## (101) AuAgIn₄ surface (P4/mmm), 15.1 Å thick film
HSE06 hybrid DFT results
E_vac − E_F: 4.01 eV

## Ca3PdNi (P21/m), (010) surface, 8.3 Å film
r2SCAN meta-GGA results
E_vac − E_F: 2.87 eV